Calculated properties

At the SevenNet-l3i5 (machine-learned potential) level, CdIn2O4 in P-42m (remark: without LO-TO splitting) shows a top zone-centre optical mode of 579 cm⁻¹.

According to PET-OMat-S (machine-learned potential), TaMoSiC3 in P3m1 has a min. optical phonon freq. at Γ (imag. as negative) of 68.58 cm⁻¹.

At the DFT (LDA) level, CdPSeS2 in C2/m shows a V/N of 22 A^3/atom.

According to DFT (r2SCAN), Al2PSb in Pmc21 (at 2 GPa) has a maximum first-shell bond length around aluminum of 2.638 Å and a volume change of -2.647 %.

At the GFN1-xTB (tight binding) level, C3Si7 in I-4m2 (remark: without LO-TO splitting) shows a top zone-centre optical mode of 727 cm⁻¹.

According to DFT-PBEsol, Mg2Cd4SeTe5 in P3m1 has a min. optical phonon freq. at Γ (imag. as negative) of 18.55 cm⁻¹.

At the DFT-PBEsol level, Ti4Ru3Al in P4/mmm shows a density of states within about 0.2 eV of the Fermi energy of 0.644 states/eV per atom, a Voigt–Reuss–Hill shear modulus of 88.17 GPa, a polycrystalline Young's modulus (Hill) of 229.3 GPa, an elastic tensor component C11 of 345.4 GPa, an elastic tensor component C12 of 115.8 GPa and an elastic tensor component C13 of 145.6 GPa.

According to DFT (LDA), Cd3SSeTe in Imm2 has a reciprocal of the direction-averaged inverse hole effective mass of 0.120 m0, a Voigt–Reuss–Hill shear modulus of 16.17 GPa, a polycrystalline Young's modulus (Hill) of 44.14 GPa, a Hill-averaged Poisson ratio of 0.365 and a longitudinal acoustic velocity (polycrystalline average) of 3.675 km/s.

According to DFT (r2SCAN), NaAuCdSiS2Se2 in P1 (remark: without LO-TO splitting) has a top zone-centre optical mode of 538 cm⁻¹.

According to DFT-PBEsol, Sr2Mn2OTe2F2 in I4/mmm (remark: without LO-TO splitting) has a top zone-centre optical mode of 328 cm⁻¹.

At the hybrid DFT (HSE06) level, In3GaP3As in Amm2 (+1% biaxial strain in the (001) plane) shows a cell length a of 4.176 Å, a b lattice parameter of 8.338 Å, a c-axis length of 11.59 Å, a theoretical density of 4.789 g cm⁻³, an average nearest-neighbor distance ⟨d_NN⟩ of 2.483 Å and a shortest Ga–neighbor distance in the first coordination shell of 2.407 Å.

According to r²SCAN+rVV10, AlB2P3 in P3m1 has a V/N of 14 A^3/atom.

At the vdW-DF2 level, ScZnAg2 in P4mm (on the lattice of ScAuAg2) shows a density of states within about 0.2 eV of the Fermi energy of 0.764 states/eV per atom and a Fermi velocity averaged over the Fermi surface of 3.066 10⁵ m/s.

According to AFQMC, GeN in Pnnm has a cohesive energy (E_coh) of 4.467 eV/atom.

According to DFT-PBEsol, Sc2SbTe in P4/mmm has a longitudinal acoustic velocity (polycrystalline average) of 4.646 km/s, a transverse elastic wave velocity in the polycrystal of 2.611 km/s and a Debye characteristic temperature from elastic data of 298.2 K.

At the DFT (r2SCAN) level, Ba3SiSeS3O in R3m shows a theoretical density of 4.033 g cm⁻³, an average nearest-neighbor distance ⟨d_NN⟩ of 2.353 Å, a cell length a of 9.381 Å, a c-axis length of 10.23 Å, a mean S NN distance of 2.135 Å and a mean Se NN distance of 3.225 Å.